crystal & symmetry & case & theory & electron affinity [eV] \\
\hline
ordered GeS0.25Se0.75 & P2_1/m & 2D form, 3-layer slab & sX-LDA & 3.71 \\
lithium hexahydridoplatinate(IV) & Fm-3m & (111) surface plane, film thickness 15.3 Å & hybrid DFT (HSE06) & 2.69 \\
(010)-oriented W2MoVO8 surface & Cmm2 & film thickness 6.8 Å & hybrid DFT (HSE06) & 5.44 \\
(11-20)-oriented RbLaSe2 surface & R-3m & film thickness 4.4 Å & hybrid DFT (HSE06) & 1.88 \\
(100)-oriented Cd6S5Te surface & C2 & film thickness 6.3 Å & DFT (r2SCAN) & 3.90 \\
(101)-oriented silver aluminum selenide surface & P4_2/m & film thickness 4.3 Å & hybrid DFT (HSE06) & 3.13 \\
(100)-oriented BaSn2O3 surface & Imma & film thickness 9.2 Å & MS-B86bl & 3.07 \\
(101)-oriented LaAuO surface & P4/nmm & film thickness 7.0 Å & r2SCAN+D3(BJ)-ATM & 2.88 \\
(010)-oriented GaAl4PAs4 surface & Cm & film thickness 8.0 Å & hybrid DFT (HSE06) & 3.97 \\
(010)-oriented Cd3SSeTe surface & Cc & film thickness 11.3 Å & EV93 & 3.62 \\
(100)-oriented stannite Ag2CdGeSe4 surface & - & film thickness 5.9 Å & DFT (r2SCAN) & 4.35 \\
manganese(II) bromide & P6_3mc & 2D form, 1 ML & EV93 & 3.77 \\